Task: estimate the LAK result for a nanosheet of ordered InSe0.5S0.5 (C2/m, No. 12) (2 monolayers).
Answer: calculated bandgap 2.23 eV

Task: estimate the PBEsol+D3+SOC result for ordered In0.5Al0.5Te (P-6m2, No. 187).
Answer: calculated bandgap 0.31 eV

Q: What does HSE06 hybrid DFT give for a (111) film of SrH2 (about 10 Å thick, with Cl for the outermost H)?
A: The calculated bandgap is 3.08 eV.

Task: estimate the r2SCAN meta-GGA result for Ca3AsPO8 (R3m).
Answer: calculated bandgap 5.27 eV

Q: What does HSE03 give for In2CS (11-20) (P3m1, No. 156) (7.6 Å thick film)?
A: The calculated bandgap is 1.00 eV.

Task: estimate the HSEsol result for a nanosheet of PtSnSe4.
Answer: calculated bandgap 1.54 eV

Q: What does GGA-PBEsol give for SnPb3 (C2/m, No. 12)?
A: The calculated bandgap is 0.00 eV.

Task: estimate the GGA-PBE result for B1 RbF (001) (17.2 Å thick film).
Answer: calculated bandgap 4.87 eV
When bulk RbF (NaCl structure, Fm-3m) is measured, the band gap is 10.3 eV.